r²SCAN predicts that CaCoSi in P4/nmm has a maximum local moment m_max of 0.88 Bohr magnetons, a μ_0M_s of 0.00 T, a Fermi-level spin polarization magnitude of 0.0 % and an energy advantage of parallel spin alignment over the best alternative arrangement of -24 meV per magnetic atom.
r²SCAN predicts that Ti3Ni5P4 in Pm has a crystallographic density Dx of 6.47 g/cm³, a ΔE vs. competing phases of 7 meV per atom, an E_coh per atom of 5.21 eV per atom and a D(EF) of 0.46 per eV per atom.
r²SCAN+rVV10 predicts that LiCuO₂ (lithium copper oxide) in C2/m, No. 12 has a crystallographic density Dx of 4.66 g/cm³, a ΔE vs. competing phases of 30 meV per atom and an E_coh per atom of 4.15 eV per atom.
r²SCAN predicts that K4O(O2) in I4/mcm has a volume per atom of 20.2 Å³/atom.
r²SCAN gives double perovskite Ba₂TbTaO₆ in I4/m, No. 87 a crystallographic density Dx of 7.76 g/cm³ and a ΔE vs. competing phases of -79 meV per atom.
optB86b-vdW predicts that Ca₃Sb₂I₆ in R3̄m, No. 166 has a crystallographic density Dx of 4.41 g/cm³ and a ΔE vs. competing phases of 37 meV per atom.
r²SCAN predicts that GaSn2Br4Cl in I4/mcm has a volume per atom of 29.6 Å³/atom.
r²SCAN predicts that 2H-NaTaS₂ has a high-frequency dielectric constant ε∞ of 10.12, a lowest optical phonon frequency at Γ of 44 cm-1 and a highest Γ-point phonon frequency including LO–TO splitting of 395 cm-1.
r²SCAN+rVV10 predicts that NaF (sodium fluoride) in P4₂/m, No. 84 has a lowest optical phonon frequency at Γ of 69 cm-1 and a highest Γ-point phonon frequency including LO–TO splitting of 429 cm-1.
HSE06 gives TlAlF₄ (thallium aluminum fluoride) in C2/c, No. 15 (remark: without LO-TO splitting) a highest-frequency Γ mode without LO–TO splitting of 654 cm-1.
r²SCAN predicts that Cs₃Sn₂Sb₂Br in Fmmm, No. 69 has a crystallographic density Dx of 4.26 g/cm³, a ΔE vs. competing phases of 17 meV per atom and an E_coh per atom of 2.70 eV per atom.
r²SCAN predicts that CsCuZrSe₃ (cesium copper zirconium selenide) in Cmcm, No. 63 has an E_f of -1.34 eV per atom.
r²SCAN gives Cu₃Al intermetallic in I4/mmm, No. 139 a crystallographic density Dx of 7.50 g/cm³, a ΔE vs. competing phases of 2 meV per atom, an E_coh per atom of 4.02 eV per atom and a D(EF) of 0.31 per eV per atom.
HSE06 predicts that HgSO₄ in Pmn2₁, No. 31 has a theoretical direct band gap of 3.81 eV.
r²SCAN+rVV10 predicts that Pb₂InI₅ (lead indium iodide) in I4/mcm, No. 140 has a CBM effective mass of 0.46 m₀.
HSE06 gives NaAlS₂ (sodium aluminum sulfide) in Pna2₁, No. 33 a theoretical direct band gap of 4.88 eV.
r²SCAN predicts that orthorhombic Nd₂TiO₅ has a high-frequency dielectric constant ε∞ of 4.21, a min. optical phonon freq. of 64 cm-1, a highest Γ-point phonon frequency including LO–TO splitting of 868 cm-1, a maximum refractive index n over all polarization directions of 2.07 and a largest principal component of the Born dynamical charge on titanium of 5.14 e.
r²SCAN predicts that YbNiN (ytterbium nickel nitride) in P4₂/mmc, No. 131 has an E_f of -0.96 eV per atom.
PBEsol gives ScNi₂Zn intermetallic in Fm3̄m, No. 225 a lowest principal resistivity ρ_min at 300 K (phonon scattering only) of 14.94 uOhm cm, a resistivity anisotropy ρ_max/ρ_min of 1.00, a phonon-limited electrical resistivity at 77 K from the Ziman formula of 2.88 uOhm cm, a relative temperature coefficient of the electron-phonon resistivity, d(ln ρ)/dT, at 300 K of 0.35 % per K, a τ_Drude(300 K) of 8.5 fs and a DFT-PBEsol intraband plasma frequency of 6.19 eV.
r²SCAN+rVV10 gives Ca5P8 in C2/m an E_f of -1.07 eV per atom.
GW (G0W0 from r²SCAN) gives Sr₂LuNbO₆ double perovskite a theoretical bandgap energy of 5.31 eV.
r²SCAN gives tetragonal zircon BiVO₄ a hole effective mass in the heaviest direction of 1.90 m₀, a splitting between the top two valence bands at the VBM of 0.89 eV, a minimum CB to CB+1 separation ΔE_min around the CBM of 0.34 eV, a smallest separation ΔE_min to the next band for near-edge hole states of 0.68 eV, a magnitude of the exchange splitting of the conduction band edge of 0.00 eV and an abs(Ev↑ − Ev↓) of 0.00 eV.
r²SCAN gives CaZnF₄ (calcium zinc fluoride) in I4/mcm, No. 140 an E_f of -3.37 eV per atom.
r²SCAN predicts that BaSn intermetallic in Pm3̄m, No. 221 has a net magnetic moment μ of 0.00 Bohr magnetons per atom.